Crystal  System  Functional  Remark  Result
F-terminated m-HfO2(-111) (18.3 F nm⁻²)  N atom (bonded to 2 C and Zr; one of 2 alike) of intact adsorbed ZrCp(NMe2)3, coverage 0.76 × 10¹⁴ cm⁻²  PBEsol ΔSCF on r²SCAN+rVV10 geometries  not checked against measurements; the surface is metastable, as it has a lower form; partly dissociated, with a bond stretched by over 18%; a bond of the surface opens  nitrogen 1s core-level binding-energy shift relative to gas-phase CpZr(NMe2)3 N bonded to 2 C and Zr, averaged over 3 atoms 1.47 eV
clean Ru(0001)  N atom (bonded to 2 C and Mo, and to Ru of the surface) of intact adsorbed Mo(NtBu)2(NMe2)2, coverage 0.63 × 10¹⁴ cm⁻²  r²SCAN ΔSCF on r²SCAN+rVV10 geometries  not checked against measurements; partly dissociated, with a bond stretched by over 18%  core-level N 1s binding-energy shift (relative to N bonded to 2 C and Mo in gaseous Mo(NtBu)2(NMe2)2, after adding the adsorbate-free surface's work function) -0.14 eV; initial-state part of the N 1s shift (relative to N bonded to 2 C and Mo in gaseous Mo(NtBu)2(NMe2)2, after adding the adsorbate-free surface's work function) 1.99 eV; final-state (screening) part of the N 1s shift (relative to N bonded to 2 C and Mo in gaseous Mo(NtBu)2(NMe2)2, after adding the adsorbate-free surface's work function) -2.13 eV
bare Ir(111)  N atom (bonded to 2 C and Ta) of intact adsorbed Ta(NtBu)(NEt2)3, coverage 0.63 per nm²  RPBE ΔSCF on r²SCAN+rVV10 geometries  not checked against measurements  core-level N 1s binding-energy shift (relative to N bonded to 2 C and Ta in gaseous Ta(NtBu)(NEt2)3, after adding the adsorbate-free surface's work function) 0.40 eV
SiO2/GaN (polar faces)  N atom (bonded to 4 Ga at 1.96 to 2.00 Å; 2.9 Å from the defect's centre; 1.6 Å into the GaN from the interface at the Ga face (0001) of GaN) at an N vacancy (charge -1; 3.9 Å into the GaN from the interface at the Ga face (0001) of GaN) in a stack  PBEsol ΔSCF on HSE06 geometries  atoms' shifts narrowly missed their lab check; one small model of the interface  defect-induced shift in the N 1s binding energy of the same atom -0.46 eV; N 1s initial-state shift referenced to the same atom without the defect -0.28 eV; final-state (screening) contribution to the N 1s binding energy shift relative to the same atom in the defect-free structure -0.18 eV